Formula	Space group	System	expt.	Theory	Remark	Result
monoclinic Ag7Au	#12	-	-	DFT (PBEsol)	-	θD from elastic constants 229.7 K
triclinic C6H2B2Cl2Se4	#2	-	-	rVV10	doubtful	orientationally averaged effective hole mass (harmonic average) 2.799 mₑ
SmAsO4	I41/a	-	-	PET-OMat-S (machine-learned potential)	-	V/N 13 Å3/atom
cubic TiCoPtAl	#216	-	-	DFT (PBEsol)	-	formation energy from the elements -0.8 eV per atom
hexagonal KSnP	#186	-	-	PET-MAD-S 1.6 (machine-learned potential)	-	lowest ω_opt(Γ) (< 0 if imaginary) 42.58 cm-1
orthorhombic carbon ditelluride (CTe2)	#72	at 6 gigapascals	-	rVV10	-	V/N 22 Å3/atom
orthorhombic scandium tantalate (ScTaO4)	#30	-	-	r2SCAN meta-GGA	-	V/N 12 Å3/atom
orthorhombic Nb3Ru	#63	+2% equibiaxial strain in (001)	-	r2SCAN meta-GGA	-	calculated VBM–CBM gap 0.0 eV
monoclinic Pb4Zn2N2AsP	#6	-	-	MACE-MPA-0+D3(BJ) (machine-learned potential)	doubtful: it relaxed to a cell whose proportions differ from the given one's by over 8%	lowest ω_opt(Γ) (< 0 if imaginary) 19.99 cm-1
K4Pt2Te3Se	Cm	+1.6% biaxial strain in the (100) plane, other dimensions held	-	r2SCAN meta-GGA	-	calculated smallest valence-to-conduction band gap at the same k-point 1.381 eV
monoclinic W2Mo2SeTe7	#8	+2% equibiaxial strain in (100)	-	rev-vdW-DF2	-	average in-plane stress (tensile positive) 2.943 GPa
C2HgN2O2	Cmce	-	formation enthalpy = 267.8 kJ/mol (fulminate)	r2SCAN+D3(BJ)	-	formation energy from the elements 0.3 eV per atom